First-principles data

We ran DFT (PBEsol) on the (100) facet of monoclinic Sc$_5$SbSe$_5$ [C2/m, No. 12] (d$_{slab}$ = 17.3 Å) and found that its density of states within about 0.2 eV of the Fermi level is 0.438 states/eV per atom.